When Mn4Al11 (space group P-1) is calculated with r2SCAN meta-GGA, the ρ_calc is 4.03 g/cm3, the energy relative to the most stable decomposition products is 8 meV per atom, the crystal binding energy relative to isolated atoms is 3.72 eV atom⁻¹ and the DOS at the Fermi level is 0.30 per eV per atom. When ZnAlBO4 (space group Pnma) is calculated with r2SCAN meta-GGA, the ρ_calc is 4.52 g/cm3, the energy relative to the most stable decomposition products is 41 meV per atom and the crystal binding energy relative to isolated atoms is 5.79 eV atom⁻¹. We ran r2SCAN meta-GGA on Ru3RhSi4 (space group Im-3m, cubic) and found that its ρ_calc is 8.60 g/cm3, its energy relative to the most stable decomposition products is 115 meV per atom, its crystal binding energy relative to isolated atoms is 5.97 eV atom⁻¹ and its DOS at the Fermi level is 0.42 per eV per atom. When PdTi11O24 (space group C222, orthorhombic) is calculated with r2SCAN+U, the ρ_calc is 4.08 g/cm3 and the energy relative to the most stable decomposition products is 30 meV per atom. When Ba2La2Cu2Ti2O11 (space group P4/mmm, tetragonal) is calculated with r2SCAN meta-GGA, the ρ_calc is 6.44 g/cm3, the energy relative to the most stable decomposition products is -18 meV per atom and the crystal binding energy relative to isolated atoms is 6.13 eV atom⁻¹. We ran r2SCAN meta-GGA on Ni2Pd4GaSi5 (space group Pmn21, orthorhombic) and found that its ρ_calc is 7.45 g/cm3, its energy relative to the most stable decomposition products is 33 meV per atom, its crystal binding energy relative to isolated atoms is 4.83 eV atom⁻¹ and its DOS at the Fermi level is 0.24 per eV per atom. When MgInAlO4 (space group P4122, tetragonal) is calculated with r2SCAN meta-GGA, the ρ_calc is 5.06 g/cm3, the energy relative to the most stable decomposition products is 25 meV per atom and the crystal binding energy relative to isolated atoms is 5.41 eV atom⁻¹. When Mg3Cu3Be (space group P3m1, trigonal) is calculated with DFT (PBEsol), the ρ_calc is 4.47 g/cm3, the energy relative to the most stable decomposition products is 40 meV per atom and the DOS at the Fermi level is 0.30 per eV per atom. We ran r2SCANh on CdAl31As31Po (space group R3m, rhombohedral) and found that its ρ_calc is 3.90 g/cm3 and its energy relative to the most stable decomposition products is 26 meV per atom. We ran r2SCAN meta-GGA on Sr3ThAl8 (space group Pmma) and found that its ρ_calc is 4.02 g/cm3, its energy relative to the most stable decomposition products is 34 meV per atom, its crystal binding energy relative to isolated atoms is 3.65 eV atom⁻¹ and its DOS at the Fermi level is 0.30 per eV per atom. When Ni18Rh2O21 (space group C2/m, monoclinic) is calculated with r2SCAN+U, the ρ_calc is 6.86 g/cm3 and the energy relative to the most stable decomposition products is 33 meV per atom. When BaSm2ZnSe5 (space group I4/mcm, tetragonal) is calculated with r2SCAN+rVV10, the ρ_calc is 6.47 g/cm3 and the energy relative to the most stable decomposition products is 41 meV per atom. When B1 BaO is calculated with r2SCAN meta-GGA, the ρ_calc is 5.98 g/cm3, the energy relative to the most stable decomposition products is -511 meV per atom and the crystal binding energy relative to isolated atoms is 5.20 eV atom⁻¹. Measurements on it find a density of 6.09 g/cm³ (halite, calculated from molar volume) and a cohesive energy of 235 kcal/mol (atomization energy per formula unit). We ran r2SCAN meta-GGA on AgCu2O4 (space group C2/m, monoclinic) and found that its ρ_calc is 6.14 g/cm3, its energy relative to the most stable decomposition products is 67 meV per atom, its crystal binding energy relative to isolated atoms is 3.60 eV atom⁻¹ and its DOS at the Fermi level is 0.33 per eV per atom. We ran r2SCAN meta-GGA on BaSr2Fe2N4 (space group Immm, orthorhombic) and found that its ρ_calc is 4.73 g/cm3, its energy relative to the most stable decomposition products is 31 meV per atom and its crystal binding energy relative to isolated atoms is 4.45 eV atom⁻¹. When Na2Ba4C12H7 (space group P-3m1, trigonal) is calculated with r2SCAN+rVV10, the ρ_calc is 3.46 g/cm3, the energy relative to the most stable decomposition products is 18 meV per atom, the crystal binding energy relative to isolated atoms is 5.10 eV atom⁻¹ and the DOS at the Fermi level is 0.18 per eV per atom.